r2SCAN, for the best-conducting or the mean polarisation run on ErLuTe2 (#166) (remark: above a zero of ε1 at 2.55 eV that is too damped to count) finished: energy of the first plasmon for the polarisation of highest conductivity or averaged over polarisations = 14.10 eV
hybrid DFT (HSE06) run on Sc3BiSb2 (#71) finished: bulk modulus calculated with the HSE06 hybrid functional = 69 GPa, elastic shear modulus μ at the HSE06 level = 41 GPa, E (HSE06) = 102 GPa
r2SCAN+rVV10 run on ScIrTe (Pnma), (111) surface finished: E_vac − EF = 3.80 eV
DFT (r2SCAN) run on OsIrGeP3(0 1 0) surface (#6) finished: E_vac − EF = 4.94 eV
r2SCAN+rVV10 run on AlSeBr (#160) finished: density = 3.78 g/cm^3, energy above the convex hull of competing phases = -13 meV per atom, cohesive energy = 3.76 eV atom⁻¹; vs measured: AlSeBr (monoclinic, P21/m): density 2.98 g/cm³
Boltzmann equation in r2SCAN run on RaTaNbSe4 (#6) (remark: without scattering by electrons) finished: lattice thermal conductivity anisotropy ratio κ_max/κ_min at 300 K (BTE, r2SCAN) = 2.10, lowest principal lattice thermal conductivity at 300 K from the phonon Boltzmann equation with r2SCAN force constants = 0.65 W/mK, average κL at 300 K (BTE, r2SCAN) = 1.09 W/mK
DFT (r2SCAN) run on SrAl2O(BO3)2 (#182) finished: rigidity modulus = 23.1 GPa, modulus of elasticity in tension = 64.4 GPa
DFT (r2SCAN) run on CsNd2Br7 (#36) finished: heat of formation = -2.18 eV atom⁻¹
HSE06, with r2SCAN's spin-orbit correction run on Sc3InO6 (#73), wavelength: 193, thickness: 1200, diameter: 40, bias: 3, gap: HSE06, bands: semilocal finished: calculated photodiode Eg = 4.99 eV
r2SCAN with independent particles and HSE06's gap run on CdSc2O4 (Pnma) finished: Abbe coefficient = 33.0
DFT (r2SCAN) run on ordered Nb3Ga0.5Al0.5 (#200) finished: magnetization M = 0.00 μ_B/atom
DFT (r2SCAN) run on Co7ZnB4 (Amm2) finished: magnetization M = 0.64 μ_B/atom
DD-RSH-CAM with spin-orbit coupling run on CdI (#160) finished: calculated electronic band gap = 3.12 eV
DFT (r2SCAN) run on Ti4Be2ZnB4 (#65) finished: r2SCAN logarithmically averaged phonon energy ħω_log = 33.1 meV, λep⟨(ħω)²⟩ with the r²SCAN functional = 519 meV²
DFT (r2SCAN) run on Nb7Bi (P4/nmm) finished: heat of formation = 0.00 eV atom⁻¹
r2SCAN with the coupling to phonons run on TiNb4O5 (P4/mmm), spin-orbit: if heavy finished: Sommerfeld constant from r2SCAN with any spin-orbit coupling correction included = 10.23 mJ/(mol K²)
r2SCAN+U run on HfW3O8 (#156) finished: heat of formation = -2.39 eV atom⁻¹
r2SCAN+U with independent particles and r2SCAN+U's gap, where absorption reaches 1 per μm run on Ti2O3 (#61) (remark: by direct transitions alone, 0.07 eV above the indirect gap) finished: photon energy at which the absorption coefficient reaches 1 μm⁻¹ = 1.29 eV
AMSET without the carriers' screening of phonons (r2SCAN's bands fitted to HSE06's, with spin-orbit coupling) run on r-BN (#160), temperature: 300, bands: hse06, carriers: holes, doping: 19 finished: thermoelectric power from AMSET for 10¹⁹ holes/cm³ at 300 K = 482 μV K⁻¹
DFT (r2SCAN) run on ZnBi2 (#92) finished: magnetization M = 0.00 μ_B/atom
r2SCAN+rVV10 run on delafossite CuRhO2 finished: heat of formation = -0.83 eV atom⁻¹
r2SCAN+D4 run on GeSi2As (#166) finished: magnetization M = 0.00 μ_B/atom
r2SCAN+U run on NiGeO3 (#148), temperature: 300, grain: 20 finished: relative weight of four-phonon processes in the scattering of heat-conducting phonons at 300 K (r2SCAN+U Boltzmann transport) = 3.0 %, r2SCAN+U BTE phonon MFP at 50% thermal conductivity accumulation at 300 K = 72.9 nm
DFT (r2SCAN) run on Ba2Hf3O8 (#12) finished: K0 = 112 GPa